InGaZnO4 (R3m) with Zr on 4% of the Ga sites (4.9×10²⁰ cm⁻³), crystal with Ga and Zn in separate layers, periodic array of neutral dopants, at the undoped r2SCAN lattice, no spin-orbit coupling
functional: TASK on r²SCAN geometries
remark: not checked against measurements
mean energy of the second-lowest Zr d level in the conduction band (above the valence band edge): 5.68 eV
bottom of the second-lowest Zr d level in the conduction band (above the valence band edge): 5.65 eV
top of the second-lowest Zr d level in the conduction band (above the valence band edge): 5.72 eV
filling of the second-lowest Zr d level in the conduction band: 0.0 %
share on Zr of the second-lowest Zr d level in the conduction band: 54 %

SnO2 (P42/mnm) with Zr on 2.08% of the Sn sites (5.7×10²⁰ cm⁻³), periodic array of neutral dopants, at the undoped r2SCAN lattice, no spin-orbit coupling
functional: LAK on r²SCAN geometries
remark: not checked against measurements
mean energy of the second-lowest Zr d level in the conduction band (above the valence band edge): 5.62 eV
bottom of the second-lowest Zr d level in the conduction band (above the valence band edge): 5.31 eV
top of the second-lowest Zr d level in the conduction band (above the valence band edge): 5.81 eV
filling of the second-lowest Zr d level in the conduction band: 0.0 %
share on Zr of the second-lowest Zr d level in the conduction band: 56 %